## C₁₄H₉LaN₂O₁₀ (space group P1̄, No. 2)
r2SCAN with spin–orbit coupling results
spin-splitting energy ΔE (VB): 0.00 meV
spin-splitting parameter α of the valence band: 0.00 eV Å
conduction-band spin splitting: 0.00 meV
spin-splitting strength α in the conduction band: 0.00 eV Å

## CaRhB₄ (space group Cmmm, No. 65)
r2SCAN results
orbital-resolved DOS at EF for Ca 3d (eV⁻¹ per Ca atom): 0.067
orbital-resolved DOS at EF for Rh 4d (eV⁻¹ per Rh atom): 0.27
orbital-resolved DOS at EF for B 2p (eV⁻¹ per B atom): 0.094

## Tl2CeSb2S6 (space group C2/m)
r2SCAN+rVV10 results
mass density: 5.33 g/cm³

## PaNpO₄ (space group P4/mmm, No. 123)
r2SCAN results
nearest-neighbour bond length d(Pa–O): 2.32 angstrom
nearest-neighbour bond length d(Np–O): 2.41 angstrom